formula; symmetry; system; theory; result; measured
CsTaF6 (caesium hexafluorotantalate); #146; NSP calculation; r²SCAN; E_form -3.53 eV per atom; -
Ba2SnSi2O8; #100; -; r²SCAN; magnetic moment per atom 0.00 μ_B/atom; -
CaZnPH; #156; -; HSE06; magnetic moment per atom 0.00 μ_B/atom; -
Na2MgSiS4; #121; -; r²SCAN; εs 11.8; -
CsHgScS3; #63; -; r2SCAN+rVV10; εs 26.6; -
antiperovskite Sr3SbN; -; -; r2SCAN+rVV10; "electron effective mass for density of states calculations 0.50 mₑ; lightest principal electron mass 0.29 mₑ; heaviest principal electron mass 0.29 mₑ; splitting between the lowest and next conduction bands at the conduction band minimum 0.00 eV; m*_DOS,h 0.83 mₑ; effective hole mass mh* along the direction of smallest mass 0.45 mₑ"; -
Nb6GaTe; #200; (100) facet; PBEsol; WF 3.90 eV; -
K3Pd4Au11; P6/mmm; -; r²SCAN; mean atomic volume 20.6 Å³/atom; -
BaIn2Te4; #66; -; r2SCAN+rVV10; "crystallographic density Dx 5.51 g/cm^3; signed distance to the hull of all other phases (positive above) -57 meV atom⁻¹; cohesive energy 3.46 eV per atom"; -
SrPbI; P4/nmm; -; r2SCAN+rVV10; "crystallographic density Dx 6.62 g/cm^3; cohesive energy 3.35 eV per atom; DOS(EF) 0.361 per eV per atom"; -
PtAg; #194; -; r²SCAN; E_form -0.07 eV per atom; -
farringtonite (tribasic magnesium phosphate); -; -; r²SCAN; "crystallographic density Dx 2.76 g/cm^3; signed distance to the hull of all other phases (positive above) -52 meV atom⁻¹; cohesive energy 5.52 eV per atom"; density 2.76 g/cm³ (farringtonite)